First-principles data

With LDA, we obtain for TiV2Sn [P4_2/mmc, no. 131] an electronic density of states near the Fermi level (within about 0.4 eV) of 1.469 states/eV per atom. Calculations on LaNi2GeSb(110) surface [P4/nmm, no. 129] (4.3 Å film) with r²SCAN yield an avg. NN distance rNN of 2.490 Å, an extent of the slab's atomic coordinates along the surface normal of 2.872 Å and a shortest interatomic contact of 2.381 Å. With TM, we obtain for SrNiSi2 [R-3m] (remark: doubtful: it includes the strain energy of another functional's geometry) an E_f of -0.6 eV atom⁻¹. Calculations on a two-dimensional (2D) nanosheet of Y2CI2 [R-3m, no. 166] (1 layer) with HSEsol yield a calculated lowest direct bandgap of 1.577 eV.